Calculated properties

| compound | space group | system | functional | average nearest-neighbor distance [angstrom] | extent of the slab's atomic coordinates along the surface normal [angstrom] | shortest interatomic distance [angstrom] |
|---|---|---|---|---|---|---|
| CaCuSn | #189 | (10-10) slab, t_film = 6.4 Å | r²SCAN | 2.771 | 5.065 | 2.680 |
| La3Ga3Ge | #44 | (010) slab, t_film = 11.1 Å | r²SCAN | 2.795 | 9.053 | 2.487 |